Computed values

We ran HSE06+D3(BJ) on WTiS4 in #8 (remark: doubtful: it includes the strain energy of another functional's geometry) and found that its formation energy per atom is -1.10 eV atom⁻¹. We ran DFT-LDA on Pt2NiSn in #123 and found that its cell volume per atom is 14.7 Å³/atom. We ran r²SCAN on Hf5RhCo4 in #123 and found that its formation energy per atom is -0.41 eV atom⁻¹. We ran HSE on Pd2HfGe2 in #139 and found that its density of electronic states g(E) within roughly 0.2 eV on either side of the Fermi level is 0.353 states/eV per atom. We ran mBJ on Ba3As2S8 in #164 (+0.75% (0001) biaxial strain) and found that its optical absorption threshold at 10 per micron is 3.710 eV, its reflectivity R(λ = 589 nm) is 15.80 %, its refractive index at a wavelength of 589 nm is 2.320, its k at 589 nm is 0.000, its refractive index at a wavelength of 193 nm is 2.589 and its k at 193 nm is 1.673. When alpha-B2O3 (-3% uniaxial deformation along [0001]) is calculated with GGA-PBEsol, the theoretical direct gap Eg,dir is 6.593 eV. We ran HISS on alpha-PbO ([100]–[001] shear strain: +2.25%) and found that its theoretical energy gap is 2.15 eV. In experiments on unstrained PbO (α, P4/nmm), the band gap is 1.96 eV (direct). When ScIn2BN4 in #160 is calculated with PET-MAD-S 1.6 (machine-learned potential), the formation energy per atom is -0.37 eV atom⁻¹. When C10H14MgN4O8 in #2 (1 GPa) is calculated with HSE06+D3, the distance from nitrogen to the furthest atom in its first coordination sphere is 1.326 Å and the relative volume variation is -4.671 %. We ran MACE-MPA-0 (machine-learned potential) on Mo5V3 in #65 and found that its cell volume per atom is 14.9 Å³/atom. When Cu3AsSeS3 in Ama2 is calculated with r²SCAN, the formation energy per atom is -0.27 eV atom⁻¹. We ran GGA-PBEsol on Cu3SbTe4 in P-43m and found that its density of electronic states g(E) within roughly 0.2 eV on either side of the Fermi level is 0.417 states/eV per atom. When Sc4As2Se3 in C2/m (+1.5% uniaxial strain along [010]) is calculated with SG4, the cell volume per atom is 22.1 Å³/atom. When Ca3ZnO4 in Amm2 is calculated with HSE, the cell volume per atom is 16.8 Å³/atom. When GaAlBSb3 in #8 is calculated with GGA-PBEsol, the cell volume per atom is 24.9 Å³/atom. When InHfZr4N4 in Cm is calculated with revTPSS, the theoretical energy gap is 0.00 eV. When BaLi2Si in #194 is calculated with HSE (remark: doubtful: it includes the strain energy of another functional's geometry), the formation energy per atom is -0.28 eV atom⁻¹. We ran HSE06@PBE on In2Ga2GeO8 in C2/m (-2% biaxial strain in the (001) plane) and found that its theoretical direct gap Eg,dir is 3.506 eV. We ran r²SCAN on HfTiGe in #129 (+3% (110) biaxial strain) (remark: doubtful) and found that its strain energy is 28.50 meV atom⁻¹. We ran PET-OMat-S (machine-learned potential) on Sn4S2SeTe in #160 and found that its formation energy per atom is -0.38 eV atom⁻¹. When GeCl3F3Si in #12 (2 GPa) is calculated with r2SCAN+rVV10+SOC, the cell volume per atom is 19.9 Å³/atom. When L12 PtCu3 (-3% uniaxial deformation along [110]) is calculated with r2SCAN-L, the density of electronic states g(E) within roughly 0.2 eV on either side of the Fermi level is 0.423 states/eV per atom. When Rb2SBr4 in #139 is calculated with HSE, the cell volume per atom is 39.1 Å³/atom. We ran GGA-PBEsol on Mn3Pd2Ni in #74 and found that its total magnetic moment per atom is 2.18 μB/atom.